DFT results

crystal; case; functional; remark; quadrupole coupling C_Q of ¹⁷O [MHz]
amorphous InGaZnO4 of low density (4.75 g/cm³); "O atom (bonded to 2 In and 2 Zn; 2.51 Å from the defect) at an O vacancy holding two H (charge +2; as one H on metal and a hydroxyl; the missing O was bonded to 1 In and 3 Zn; nearest metals Zn at 1.9 Å, In at 1.9 Å, Zn at 2.0 Å, Zn at 3.1 Å and Zn at 3.2 Å)"; LAK on r2SCAN geometries; "such values missed their lab check; a learned potential made the glass"; -2.12